DFT results

| Crystal | Case | Method | Remark | Greatest depth of the Kr (below the host's highest atom, negative above it) [Å] | Closest approach of the projectile to any Si atom [Å] | Greatest recoil energy of any of the slab's Si atoms [eV] |
|---|---|---|---|---|---|---|
| clean (100) surface of silicon with buckled dimers in a p(2×2) arrangement | one impact of a neutral 25 eV Kr atom, θ_i = 0° from the normal, aim point 0.1 Å off the topmost Si, impact parameter b = 0.10 Å (top Si) and 1.82 Å (Si, 1.4 Å deep), T_slab = 0 K | r2SCAN molecular dynamics | one trajectory, not a mean | 1.55 | 1.80 | 13.22 |